Calculated properties

Calculations on a free-standing 1.83 nm thick (112) film of Pt2Si (I4/mmm, tetragonal) (9-layer slab) with r²SCAN (remark: this method missed its lab check on elements' work functions) yield a work function of 5.27 eV.
Calculations on initially bare Au(100), after adsorbing 3.0 H per nm² (1.34 nm² cell) with rev-vdW-DF2//r2SCAN+rVV10 (remark: r2SCAN+rVV10 missed its lab check on level shifts) yield a work function of 5.31 eV and a change in work function from the unmodified surface of 0.01 eV.
With r2SCAN+rVV10, we obtain for rhodium (111) surface, bare before adsorption, with 12.1 × 10¹⁴ Br atoms/cm² adsorbed (0.75 nm² surface cell) (remark: a rebuilt layer, which a real surface needn't reach; r2SCAN+rVV10's magnetism here may be an artefact; this method missed its lab check on level shifts) a work function of 6.64 eV and a change in work function from the unmodified surface of 1.40 eV.
Calculations on a free-standing 1.57 nm diameter [110] nanowire of TaP (I41md, tetragonal) (modeled as a periodic Ta29P29 cell of 58 atoms) with PBEsol on rescaled r2SCAN geometries (remark: this method missed its lab check on elements' work functions; partly reconstructed from the ideal cut) yield a work function of 4.26 eV.
Calculations on a free-standing 1.19 nm thick (0001) film of Co (P63/mmc, hexagonal) (6 layers of atoms, upper face decorated with ordered nitrogen adatoms at an areal density of 9.6 nm⁻²) with r2SCAN on rescaled PBEsol geometries (remark: this method missed its lab check on elements' work functions) yield a work function (mean of the top and bottom faces) of 5.58 eV.
With r²SCAN, we obtain for a free-standing 1.13 nm thick (100) film of HfN (Fm-3m) (5 atomic layers) (remark: this method missed its lab check on elements' work functions) a work function of 2.12 eV.
With rev-vdW-DF2, we obtain for an adlayer of CuCp on Al/Cu-terminated θ-CuAl2(101) (1.41 nm² cell) (remark: may be far too high, as forms that rebuild the surface were set aside) a work function (5.0 per nm²) of 4.73 eV and a mean Bader charge per adsorbate (5.0 per nm²) of -0.81 e.
Calculations on a free-standing 1.7 nm thick (100) film of AuAl2 (Fm-3m, cubic) (11 atomic planes, top and bottom surfaces terminated by aluminum) with RPBE on rescaled r2SCAN geometries (remark: this method missed its lab check on elements' work functions) yield a work function of 4.27 eV.
Calculations on a layer of adsorbed Al(CH3) on aluminum-terminated NiAl (100) (surface cell area 1.0 nm²) with rev-vdW-DF2 yield a work function (6.0 per nm²) of 4.55 eV, a mean Bader charge per adsorbate (6.0 per nm²) of 0.09 e, a work function (7.0 per nm²) of 4.49 eV, a mean Bader charge per adsorbate (7.0 per nm²) of 0.07 e, a work function (8.0 per nm²) of 4.41 eV and a mean Bader charge per adsorbate (8.0 per nm²) of 0.04 e.
Calculations on one Re atom on free-standing graphene with a divacancy rebuilt as three pentagons and three heptagons (where it lands, in a periodic sheet of 70 atoms) with r2SCAN+rVV10 yield a work function (on the atom's side) of 4.29 eV.
With rev-vdW-DF2//r2SCAN+rVV10, we obtain for niobium (110) surface, bare before adsorption, with 1.1 × 10¹⁴ H atoms/cm² adsorbed (0.92 nm² surface cell) (remark: r2SCAN+rVV10 missed its lab check on level shifts) a work function of 4.70 eV and a change in work function from the unmodified surface of -0.02 eV.
With PBEsol on rescaled r2SCAN geometries, we obtain for a free-standing 0.59 nm diameter [2-1-10] nanowire of NbSi2 (P6222, hexagonal) (modeled as a periodic Nb3Si6 cell of 9 atoms) (remark: this method missed its lab check on elements' work functions; partly reconstructed from the ideal cut) a work function of 4.17 eV.